Computed values

* Ru/o-Hf0.5Zr0.5O2/Ru stack in short circuit ((111)-oriented Pca2_1 film, (0001)-oriented metal), 6 cation planes thick, ordered alloy, hcp Ru strained to fit the film, abrupt single-domain model, polarization counted from cubic fluorite, with 1 O added for each outermost cation at its top interface, polarized toward the top interface, at the interface that the polarization points away from: r²SCAN+rVV10 (remark: not checked against measurements) interfacial Hf–Ru contact density (Hf in the film, Ru in the electrode) 15.5 per nm², d_min(Hf_film–Ru_electrode) 3.00 Å, mean interfacial bond length between film Hf and electrode Ru 3.43 Å